Computed values

Q: What does WC give for Mo₃Nb₂ZrN₆ [P3m1]?
A: The density of states N(E) averaged over approximately EF ± 0.4 eV is 0.387 states/eV per atom.

Q: What does PBEsol give for Ta₂LiNaSe₆ [R32]?
A: The enthalpy of formation is -0.70 eV atom⁻¹.